DFT results

[r²SCAN with HSE06 band edges] Tl on Ge(110): n-type Schottky barrier height = 0.57 eV, p-type Schottky barrier height = 0.09 eV
[r²SCAN+rVV10] film of Nb5Ge3(101) on LiCoO2(0001): shortest interfacial contact distance = 2.19 angstrom, interface dipole = 3.04 eV
[r²SCAN+rVV10] vertical WSi2N4/MoxW1−xSe2 (x = 0.5) heterostructure of monolayers: interlayer binding energy per unit area = 19.22 meV/Å^2, d_int = 3.385 angstrom, interface dipole = -0.146 eV
[r²SCAN] La4Rh3/InGaP2(001): areal energy density of the interface = -1.38 J/m²
[HSE06 + SOC] GaSb–ZnxCd1−xTe (x = 0.8125) heterointerface, (110) orientation, at the in-plane lattice constant of InAs (remark: this method failed a lab check: barrier for electrons): ΔE_c (Zn0.8125Cd0.1875Te relative to GaSb) = 0.460 eV
[r²SCAN+rVV10] P4/nmm LaOF(100) on Pm-3m FeCo(110) (remark: this method missed its lab check): film's static dielectric constant along the surface normal = 15.0
[r²SCAN+rVV10] film of TaRu(101) on Nb2O5(100): shortest interfacial contact distance = 1.99 angstrom, interface dipole = -0.26 eV
[HSE06 + SOC] InP/InAs0.375P0.625 on AlP0.375Sb0.625(001): ΔE_c (InAs0.375P0.625 relative to InP) = -0.172 eV, ΔE_v (InP relative to InAs0.375P0.625) = -0.230 eV, calculated band gap of InP = 1.355 eV, calculated band gap of InAs0.375P0.625 = 0.953 eV